First-principles data

harmonic transition-state theory on rev-vdW-DF2 run on NHN* → NH* + N* on Ru(10-15) (remark: this method missed its lab check on barriers) finished: base-10 logarithm of the forward reaction rate constant in s⁻¹ at 200 °C = 10.3, base-10 logarithm of the forward reaction rate constant in s⁻¹ at 300 °C = 10.8, base-10 logarithm of the forward reaction rate constant in s⁻¹ at 400 °C = 11.2, 300 °C reverse rate constant per site at unit coverages, log10(k/s⁻¹) = -0.4
ωB97M-V without VV10//ωB97X-D3(BJ) run on gaseous Ti(SiCl3)Cl3, name: trichloro(trichlorosilyl)titanium (remark: not checked against measurements) finished: mean static electronic polarisability = 21.8 Å³
HSE06 on r²SCAN geometries run on amorphous InGaZnO4, O atom (bonded to 2 In and 1 Ga; to 2 In, 1 Ga and 1 Zn without the defect; 2.63 Å from the defect) at an O vacancy (charge 0; the missing O was bonded to 2 Ga and 1 Zn; nearest metals In at 2.1 Å, Zn at 2.1 Å, Ga at 2.2 Å, Ga at 2.9 Å and In at 3.2 Å) (remark: such values missed their lab check; a learned potential made the glass) finished: ¹⁷O quadrupole coupling C_Q (eQV_zz/h) = 4.36 MHz
r2SCAN run on P42/nmc-phase ZrO2 with 6.25% Ge cation substitution and uncompensated vacancies on 1.56% of the O sites, zero pressure, one Zr30Ge2O63 SQS (remark: the same calculation in r2SCAN+rVV10 missed its lab check) finished: ΔE vs. Pca2_1 = -13.9 meV per formula unit
r²SCAN with spin–orbit coupling run on Zr2Al4C5 (R-3m, No. 166), structure optimized with r2SCAN finished: a-axis ρ₀λ figure of merit in the constant-mean-free-path approximation = 30.2 ×10⁻¹⁶ Ω m², resistivity–mean free path product for transport along c, constant-λ approximation = 115 ×10⁻¹⁶ Ω m², resistivity × mean free path (constant MFP, based on direction-averaged conductivity) = 40.0 ×10⁻¹⁶ Ω m²
HSE06 run on LuAg4 (I4/m), r2SCAN structure finished: vF (Fermi-surface average) = 9.10 ×10⁵ m/s
r2SCAN run on an O vacancy in amorphous Ga-Zn oxide (Ga:Zn = 1:1), 162-atom sample no. 5, Fermi level at the conduction band minimum, against ½O2 (remark: a learned potential made the glass; not checked against measurements; corrected for the glass's own relaxation) finished: E_form (q = +2, most stable site) = 2.96 eV, E_form (q = 0, most stable site) = 3.16 eV
DD-PBE0 on HSE06 geometries run on alpha-quartz SiO2 (P3_221, No. 154), point defect N_O, charge +1, spin 1, about C1 symmetry, nucleus: Si with 3 O at 1.58 to 1.59 Å and 1 N at 1.81 Å, 1.81 Å from the atom with the most spin (remark: HSE06, which gave the structure, may spread the hole too far; the isotropic part lacks core polarization) finished: ²⁹Si isotropic hyperfine coupling constant = 23.0 MHz, silicon-29 dipolar hyperfine coupling constant (A∥ − A_iso)/2 = -0.39 MHz
HSE06 run on C (Fd-3m, No. 227), point defect Ti_i, chemical potentials referenced to the elemental phases (remark: a lower state may be missing; a hybrid suits this metal reservoir poorly; not checked against measurements) finished: defect formation energy ΔHD,q (q = +2, EF = EV) = 15.28 eV, defect formation energy ΔHD,q (q = -2, EF = EV) = 25.17 eV
r²SCAN+rVV10 run on Ta(NMe2)5 adsorbed on hydroxylated monoclinic HfO2(-111), with 2.3 terminal OH, 2.3 bridging OH and 2.3 H2O per nm², molecular adsorption, coverage 0.76 nm⁻² (remark: not checked against measurements) finished: adsorption energy (negative if bound) = -0.96 eV
HSE06-D3(BJ)//r²SCAN+rVV10 with a CCSD(T) cluster correction run on (111)-oriented germanium in which every top surface atom carries one H atom, etch step (*Ge)3GeH + HF(g) + NH3(g) → (*Ge)3GeF + H2(g) + NH3(g) (HF replacing H, with NH3 as the proton's relay), in-plane cell area of 1.25 nm² (remark: r2SCAN+rVV10 missed its lab check on barriers) finished: Ea (from the adsorbed state) = 1.64 eV, transition-state energy relative to the separated reactants = 0.93 eV, reverse barrier from the adsorbed products = 1.45 eV
ωB97M-V/SMD//B3LYP-D4 run on In–O bond cleavage in In(OH)2(H2O)-OIn(OH)2(H2O) (In2O3 cluster model) by acetic acid in aqueous solution, extra explicit waters: 3, etchant: 1 M, path: new group binds to the metal first (remark: this method missed its lab check; includes the metal's uptake of water; the metal may hold too few waters; forms with a further bridge, which can be much lower, were left out) finished: E_elec(RC) rel. to isolated reactants = -128.3 kJ/mol, electronic energy of the first transition state (In-O bond formation) relative to the separated reactants = -120.3 kJ/mol, electronic energy, with respect to the isolated reactants, of the intermediate with the bond unbroken and a new group other than H2O bound to the metal centre = -147.4 kJ/mol, electronic energy of the second transition state relative to the separated reactants (In-O forms and In-O breaks) = -110.2 kJ/mol, relative electronic energy of the product complex (separated reactants set to zero) = -128.8 kJ/mol
r2SCAN run on N diffusion along the coincidence interface of Rh(111) with Ti-terminated TiN(111), matched at 16:13 surface cells, rotated by 13.9°, TiN strained by -0.4% and -0.4% (remark: this method missed its lab check; an idealized interface) finished: energy of N in the substitutional position above its ground-state configuration there = 1.12 eV, energy penalty for interstitial occupancy by N relative to its most stable state there = 0.00 eV
dielectric-dependent range-separated hybrid r²SCAN run on freestanding 1T-ZrS2 monolayer with one Au adatom finished: most stable charge state for EF at midgap = 1 e, highest thermodynamically stable charge state = 1 e, minimum stable defect charge q_min = -1 e
PBEsol run on Σ7 (21-30)[0001] symmetric tilt grain boundary in hcp Ti (remark: the same calculation in r2SCAN missed its lab check; a lower structure may exist; may depend on the cell's size; the boundary is a wide layer) finished: GB energy = 0.517 J m⁻²
transition-state theory on HSE06-D3(BJ)//r²SCAN+rVV10 run on amorphous Si3N4 with 4.3 NH2 and 4.3 NH per nm², reaction N-H* + Ru(tmm)(CO)3 → N-Ru(CO)3(tmm·H)* (Ru(tmm)(CO)3 = tricarbonyl(trimethylenemethane)ruthenium) at a full inhibitor layer of 1,2,4-triazole (bound by triazole + NH2* → C2H2N3* + NH3; 3.4 per nm²), less one molecule per cell,, 1.16 nm² cell, gas at 10 Pa (remark: not checked against measurements; its edge-sharing tetrahedra may be unusually reactive; one patch of a glass that a learned potential made; the slab has a lower form; with estimated vibrations) finished: lg(k/s⁻¹) for the reaction starting from the adsorbed state, 250 °C = -5.3
RPBE on rescaled r²SCAN geometries run on MoP (P-6m2, No. 187), freestanding 2.39-nm-thick (0001)-oriented thin film, 15 atomic layers, Mo-terminated on both sides, T = 300 K, transport along [1-100] (remark: not checked against measurements) finished: G_ball/W = 19.1 G₀/nm, ballistic electrical conductance divided by cross-section area = 0.617 ×10¹⁵ S/m², ratio of ballistic conductance per cross-sectional area to that of the bulk = 1.03, electrical conductivity normalized to the bulk value for the same constant relaxation time = 0.683
LAK on r²SCAN geometries run on indium gallium oxide (amorphous, 1 In per 1 Ga), O atom (bonded to 2 In and 1 Ga; 3.11 Å from the defect) at an O vacancy holding one H (charge -1; as H on metal; the missing O was bonded to 2 In and 1 Ga; nearest metals Ga at 1.7 Å, In at 2.3 Å, In at 2.4 Å, Ga at 3.1 Å and In at 3.2 Å) (remark: such values missed their lab check; a learned potential made the glass; metals trap two of the electrons, and in HSE06 such forms are almost never as stable as charge +1) finished: ¹⁷O quadrupole coupling C_Q (eQV_zz/h) = 4.87 MHz
r2SCAN run on gallium zinc oxide (amorphous, 1 Ga per 2 Zn), Zn atom (neighbours O at 1.91, 1.91, 1.99 and 2.13 Å; H at 1.87 Å; nearest metal Zn at 2.98 Å; 1.87 Å from the defect) at interstitial H (charge 0; as H on metal; nearest metals Zn at 1.7 Å, Zn at 1.8 Å, Zn at 1.9 Å, Zn at 2.8 Å and Zn at 3.5 Å) (remark: a learned potential made the glass; the structure isn't a minimum in HSE06; the isotropic part lacks core polarization; this form is never the stable one in HSE06) finished: isotropic part of the ⁶⁷Zn hyperfine interaction = -18.6 MHz, principal value of A(⁶⁷Zn) with the smallest magnitude = -8.7 MHz, principal ⁶⁷Zn HFCC (middle in magnitude) = -19.0 MHz, ⁶⁷Zn hyperfine principal value (largest in magnitude) = -28.2 MHz
PBE0-D3(BJ)//ωB97X-D3(BJ) run on gas-phase electron-impact dissociative ionization SbCl3(NH3) + e⁻ → NH3⁺ + SbCl3 + 2e⁻ (remark: not checked against measurements) finished: Eth (thermochemical, 0 K) = 10.45 eV
ωB97X-D3(BJ) run on gaseous SiH2(NCO), name: dihydrido(isocyanato)silicon finished: central atom–ligand distance d(Si–H) = 1.484 Å, Si–N separation = 1.714 Å, H–Si–H angle = 111 deg, θ_H-Si-N = 108 deg
PBEsol run on rutile TiO2 with 1 Er for Ti and 1 Ta for Ti in 8 formula units, lowest arrangement found, stress-free, space group Cm, the ideal rutile cell's axes a ≤ b, single domain at 0 K and fixed strain (remark: the same calculation in r2SCAN+rVV10 missed its lab check; a very soft mode makes the permittivity uncertain along one axis; the cell is polar, so this may be a frozen ferroelectric's response; undoped rutile TiO2 comes out much too soft) finished: minimum eigenvalue of the total (electronic + ionic) dielectric tensor = 94.9, intermediate principal static dielectric constant = 108, static relative permittivity εr (maximum principal value) = 650
r2SCAN run on ullmannite-type NiSbSe, structure optimized with r2SCAN finished: ρ₀ × λ, isotropic constant electron mean free path = 22.7 ×10⁻¹⁶ Ω m²
r²SCAN (VASP) run on GaP (F-43m, No. 216), Cd_Ga at the (110) APB, translated along the interface relative to the ideal geometry, total charge -1 finished: cadmium Bader net charge at the nearest site to the fault plane = 0.4 e, minimum Cd–Ga separation for the site nearest the fault plane = 2.473 Å, Cd off-site displacement (site nearest the fault plane) = 0.03 Å, Bader charge of Cd far from the fault = 0.6 e, minimum Cd–P distance far from the fault plane = 2.493 Å, off-site shift Δr(Cd) at a site remote from the fault = 0.00 Å